reaction HCOOH* → HCO* + OH* on Ru(0001) precovered with 1.9 (MeCp) per nm², in-plane cell area 1.59 nm² / rev-vdW-DF2 (remark: this method missed its lab check on clean surfaces' barriers; the clean surface's cell may differ in width) / transition-state energy relative to that on the clean surface, both referenced to the gas phase 0.07 eV
SiHI3* → SiHI2* + I* on Si-terminated HfSi(210) (b < c < a) / rev-vdW-DF2 (remark: this method missed its lab check; an adsorbate has partly split; it probably has a faster way to split; further bonds break past the saddle) / reaction barrier measured from the adsorbed reactant 0.09 eV
bare β-Ga2O3(010), reaction H2O → OH* + H* (dissociative adsorption), 1.37 nm² cell / r2SCAN+rVV10 / zero-point vibrational energy (ZPVE) correction to the adsorption energy of the reactant before it reacts 0.07 eV / zero-point vibrational energy (ZPVE) correction to the reaction energy of the product relative to the separated reactants 0.10 eV
amorphous ternary oxide containing indium and zinc in a mole ratio of 2 to 1, In atom (neighbours O at 2.08, 2.08, 2.09, 2.21 and 2.25 Å; nearest metal In at 3.14 Å; 2.89 Å from the defect) at interstitial H (charge +1; as a hydroxyl; nearest metals Zn at 2.4 Å, In at 2.6 Å, Zn at 2.8 Å, In at 2.9 Å and In at 2.9 Å) / LAK ΔSCF on r2SCAN geometries (remark: not checked against measurements; a learned potential made the glass; without the cell's charged background, about 0.2 eV higher per unit of positive charge) / In 3d XPS binding energy shift vs. the mean over In atoms in the defect-free film 0.27 eV
amorphous ternary oxide containing gallium and zinc in a mole ratio of 1 to 5, Zn atom (bonded to 4 O; 3.84 Å from the defect) at an O vacancy with one H 2.1 Å away (charge -1; as H on metal; the missing O was bonded to 1 Ga and 2 Zn; the metals nearest to the vacant site are Ga at 1.4 Å, Zn at 1.7 Å, Zn at 1.7 Å, Zn at 2.9 Å and Ga at 3.2 Å) / LAK on r2SCAN geometries (remark: such values missed their lab check; a learned potential made the glass; metals trap two of the electrons, and in HSE06 such forms are almost never as stable as charge +1; the sign means little, as η is near 1) / nuclear quadrupole coupling constant C_Q of ⁶⁷Zn 27.1 MHz
MoCl4* → MoCl3* + Cl* on the Si-terminated tetragonal MoSi2(112) surface with 6.5 CH3/nm² preadsorbed, in-plane cell area 1.24 nm² / RPBE//rev-vdW-DF2 (remark: the layer has a lower arrangement that the search missed; the surface itself rearranges; the layer rearranges into a higher form than its reference, and a lower one may exist; may include a further rebuilding of the surface) / apparent activation barrier, referenced to the gas-phase reactant 2.46 eV / transition-state energy relative to that on the clean surface, both referenced to the gas phase 3.68 eV
monoclinic ZrO2 [P21/c], Ga on Zr's site next to Nb on Zr's site, charge +1, spin 1/2, about C1 symmetry / PBEsol on HSE06 geometries (remark: a lower, rearranged state exists) / total gallium spin population -0.01 electrons / total niobium spin population 0.00 electrons / total oxygen spin population 1.05 electrons / total zirconium spin population -0.04 electrons
amorphous SiO2 with 4.1 OH per nm², O atom (in C2H7O3Si; bonded to H and Si; donating an H bond to O) of the adsorbed product of the step O-Si(OMe)3* + H2O → O-Si(OH)(OMe)2* + MeOH (earlier: Si(OMe)4 binds at O-H and loses OMe as MeOH), coverage 0.69 per nm² / r2SCAN on r2SCAN+rVV10 geometries (remark: one small patch, and a learned potential made the glass; the surface is metastable, as it has a lower form; the product may have lower forms) / ground-state q_Bader(O) -1.52 e / O Bader charge (core-hole state, incl. hole charge) -0.87 e / adsorbate Bader electron gain in the core-hole state (overstates charge transfer) 0.13
CuI in its bulk form [F-43m], etch reaction CuI(s) + PMe3(g) → CuI(PMe3)(g) / rev-vdW-DF2//r2SCAN+rVV10 (remark: only r2SCAN+rVV10 has a lab check's verdict) / overall reaction energy, normalised to the number of atoms removed 0.09 eV
gaseous InMeCl2, name: dichloro(methyl)indium / G0W0@ωB97X-D3(BJ)//ωB97X-D3(BJ) (remark: not checked against measurements) / ionisation energy of occupied level 8, counted from the highest, degenerate levels grouped 22.8 eV / ionisation energy of occupied level 9, counted from the highest, degenerate levels grouped 23.7 eV / ionisation energy of occupied level 10, counted from the highest, degenerate levels grouped 24.4 eV / ionisation energy of occupied level 11, counted from the highest, degenerate levels grouped 25.7 eV / ionisation energy of occupied level 12, counted from the highest, degenerate levels grouped 25.8 eV / ionisation energy of occupied level 13, counted from the highest, degenerate levels grouped 25.9 eV
aluminum nitride (AlN), rhenium at the aluminum position, M_tot = 2 μ_B at q = +2, M_tot = 1 μ_B at q = +1 / r2SCAN (remark: from an extrapolated curve; such barriers missed their lab check, and real ones can be far lower) / classical barrier for electron capture at charge state +2 (configuration-coordinate diagram) 2.11 eV
gas-phase reaction between WOCl4 and HBr yielding the addition product W(OH)BrCl4 / PW6B95-D3(BJ)//ωB97X-D3(BJ) (remark: not checked against measurements) / enthalpic barrier at 298 K from infinitely separated reactants along the singlet reaction path 80.8 kJ/mol
reaction AlCpI2* → AlCpI* + I* on Al-terminated D023-ZrAl3(110) / harmonic transition-state theory on optB88-vdW//rev-vdW-DF2 (remark: the same calculation in rev-vdW-DF2 missed its lab check on barriers) / log10 k_fwd (s⁻¹) at 200 °C 11.6 / log10 k_fwd (s⁻¹) at 300 °C 11.8 / log10 k_fwd (s⁻¹) at 400 °C 11.9 / log10 of the backward rate constant in site⁻¹ s⁻¹ at 300 °C and unit coverages 9.2 / log10 of the probability of reaction per surface impingement from the gas at 300 °C 0.0
amorphous indium gallium zinc oxide with an atomic ratio of In:Ga:Zn = 5:1:3, O atom (bonded to 2 In and 2 Zn; 3.73 Å from the defect) at an O vacancy (charge +2; the missing O was bonded to 2 In and 2 Zn; nearest metals In at 2.3 Å, In at 2.5 Å, Zn at 2.5 Å, Zn at 2.7 Å and Zn at 2.8 Å) / HSE06 on r2SCAN geometries (remark: such values missed their lab check; a learned potential made the glass; includes a lasting rearrangement of the glass) / C_Q(¹⁷O) -1.69 MHz
amorphous ternary oxide containing gallium and zinc in a mole ratio of 2 to 1, O atom (bonded to 3 Ga; to 2 Ga and 1 Zn without the defect; 2.40 Å from the defect) at an O vacancy (charge +2; the missing O was bonded to 2 Ga and 1 Zn; nearest metals Ga at 1.9 Å, Ga at 2.0 Å, Zn at 2.0 Å, Zn at 3.2 Å and Ga at 3.3 Å) / r2SCAN (remark: not checked against measurements; a learned potential made the glass; includes a lasting rearrangement of the glass; without the cell's charged background, about 0.2 eV higher per unit of positive charge; with the core hole its sign may differ) / O 1s BE shift (initial state only) vs. mean O BE of the defect-free film 0.46 eV / initial-state chemical shift of the O 1s XPS binding energy from the same atom's defect-free value 0.35 eV
3C-SiC [F-43m], P on Si's site next to a vacancy of Si, 3C polytype, charge -1, spin 1, about Cs symmetry, nucleus: Si with 4 C at 1.82 to 1.91 Å, 3.67 Å from the atom with the most spin / HSE06 (remark: the isotropic part lacks core polarization) / eigenvalue of A(²⁹Si) closest to zero 12.6 MHz / intermediate-magnitude principal value of the ²⁹Si hyperfine tensor 12.6 MHz / ²⁹Si A-tensor eigenvalue of greatest magnitude 12.9 MHz